We ran r2SCAN on LaPt4Ga (Cmmm, no. 65) and found that its average Bader charge of La is 1.74 e, its average Bader charge of Pt is -0.62 e and its average Bader charge of Ga is 0.72 e. We ran r2SCAN on MgHfPd2Ga2 (P-3m1) and found that its average Bader charge of Mg is 1.61 e, its average Bader charge of Hf is 1.58 e, its average Bader charge of Pd is -1.36 e and its average Bader charge of Ga is -0.24 e. When Cs2RbGe2Br7 (C2/m, no. 12) is calculated with r2SCAN+rVV10, the average Bader charge of Cs is 0.86 e, the average Bader charge of Rb is 0.89 e, the average Bader charge of Ge is 0.98 e and the average Bader charge of Br is -0.65 e. We ran r2SCAN on perovskite BiInO3 (Pna21, no. 33) and found that its average Bader charge of Bi is 1.91 e, its average Bader charge of In is 1.95 e and its average Bader charge of O is -1.29 e. When SrMg6Zn2 (P4/mmm, no. 123) is calculated with r2SCAN, the average Bader charge of Sr is 1.34 e, the average Bader charge of Mg is 0.45 e and the average Bader charge of Zn is -2.02 e. We ran r2SCAN on SrPtIn5 (P4/mmm, no. 123) and found that its average Bader charge of Sr is 1.24 e, its average Bader charge of Pt is -1.33 e and its average Bader charge of In is 0.02 e. We ran r2SCAN+rVV10 on Cs9GaO4 (I4/mcm, no. 140) and found that its average Bader charge of Cs is 0.43 e, its average Bader charge of Ga is 1.77 e and its average Bader charge of O is -1.42 e. We ran r2SCAN+U on Li2FeTeO6 (P1, no. 1) and found that its average Bader charge of Li is 0.90 e, its average Bader charge of Fe is 2.02 e, its average Bader charge of Te is 3.44 e and its average Bader charge of O is -1.21 e. We ran r2SCAN on Zr5Co3 (P63/mcm, no. 193) and found that its average Bader charge of Zr is 1.08 e and its average Bader charge of Co is -1.80 e. When skutterudite Sn3Ir2S3 is calculated with r2SCAN, the average Bader charge of Sn is 1.01 e, the average Bader charge of Ir is -0.39 e and the average Bader charge of S is -0.75 e. When Fe5Co3 (Immm) is calculated with r2SCAN, the average Bader charge of Fe is 0.16 e and the average Bader charge of Co is -0.26 e. We ran r2SCAN+U on Co2P5O15 (P2/c, no. 13) and found that its average Bader charge of Co is 1.74 e, its average Bader charge of P is 3.89 e and its average Bader charge of O is -1.53 e. When Ac2ZrP2N6 (R-3m, no. 166) is calculated with r2SCAN, the average Bader charge of Ac is 2.15 e, the average Bader charge of Zr is 2.51 e, the average Bader charge of P is 2.77 e and the average Bader charge of N is -2.06 e. When Ca2MgNi4Ge3 (P-4m2, no. 115) is calculated with r2SCAN, the average Bader charge of Ca is 1.39 e, the average Bader charge of Mg is 1.49 e, the average Bader charge of Ni is -0.66 e and the average Bader charge of Ge is -0.55 e. We ran r2SCAN on Mg3RhCu (Cmcm) and found that its average Bader charge of Mg is 1.47 e, its average Bader charge of Rh is -2.88 e and its average Bader charge of Cu is -1.52 e. When La12RuIr6 (R-3) is calculated with r2SCAN, the average Bader charge of La is 1.22 e, the average Bader charge of Ru is -1.81 e and the average Bader charge of Ir is -2.13 e. When Sc4C2F (R-3m) is calculated with r2SCAN, the average Bader charge of Sc is 1.42 e, the average Bader charge of C is -2.30 e and the average Bader charge of F is -0.93 e. We ran r2SCAN+rVV10 on Tl3AcSc2Se6 (C2/m, no. 12) and found that its average Bader charge of Tl is 0.56 e, its average Bader charge of Sc is 1.81 e, its average Bader charge of Ac is 1.98 e and its average Bader charge of Se is -1.21 e. We ran r2SCAN+rVV10 on Ca4Bi2Sb (I-42d) and found that its average Bader charge of Ca is 1.37 e, its average Bader charge of Bi is -1.78 e and its average Bader charge of Sb is -1.92 e. We ran r2SCAN on CrNi4Pt7 (P-1, no. 2) and found that its average Bader charge of Cr is 1.15 e, its average Bader charge of Ni is 0.41 e and its average Bader charge of Pt is -0.40 e. We ran r2SCAN on MnZnAl2 (I-4m2, no. 119) and found that its average Bader charge of Mn is -0.39 e, its average Bader charge of Zn is -0.82 e and its average Bader charge of Al is 0.61 e. We ran r2SCAN on HfNiPdZn (F-43m, no. 216) and found that its average Bader charge of Hf is 1.70 e, its average Bader charge of Ni is -0.70 e, its average Bader charge of Pd is -1.11 e and its average Bader charge of Zn is 0.11 e. We ran r2SCAN on LaAuSn (P63/mmc, no. 194) and found that its average Bader charge of La is 1.62 e, its average Bader charge of Au is -1.15 e and its average Bader charge of Sn is -0.47 e. We ran r2SCAN on RhGeTe (Pbca, no. 61) and found that its average Bader charge of Rh is -0.37 e, its average Bader charge of Ge is 0.43 e and its average Bader charge of Te is -0.06 e. We ran r2SCAN on CaZr4Pd5 (P4/mmm, no. 123) and found that its average Bader charge of Ca is 1.35 e, its average Bader charge of Zr is 1.53 e and its average Bader charge of Pd is -1.49 e. When LiTlCuBr4 (P-1, no. 2) is calculated with r2SCAN+U+rVV10, the average Bader charge of Li is 0.91 e, the average Bader charge of Tl is 0.73 e, the average Bader charge of Cu is 0.75 e and the average Bader charge of Br is -0.60 e. When Na2ZnGeBr6 (R3, no. 146) is calculated with r2SCAN+rVV10, the average Bader charge of Na is 0.88 e, the average Bader charge of Zn is 1.02 e, the average Bader charge of Ge is 0.99 e and the average Bader charge of Br is -0.63 e. When HfTi2C (Cmmm) is calculated with r2SCAN, the average Bader charge of Hf is 0.63 e, the average Bader charge of Ti is 0.82 e and the average Bader charge of C is -2.27 e. We ran r2SCAN+U on MgV2O4 (Pbcm) and found that its average Bader charge of Mg is 1.77 e, its average Bader charge of V is 1.91 e and its average Bader charge of O is -1.40 e. When ScRu (Imma, no. 74) is calculated with r2SCAN, the average Bader charge of Sc is 1.43 e and the average Bader charge of Ru is -1.43 e. When TaZn (P4/mmm, no. 123) is calculated with r2SCAN, the average Bader charge of Ta is 0.37 e and the average Bader charge of Zn is -0.37 e. When LaIrO3 (Pnma, no. 62) is calculated with r2SCAN, the average Bader charge of La is 2.15 e, the average Bader charge of Ir is 1.37 e and the average Bader charge of O is -1.17 e.